Computed values

Calculations on WIr7 in Fm-3m with r2SCAN yield an elastic shear modulus of 243 GPa and an elastic modulus (E) of 600 GPa.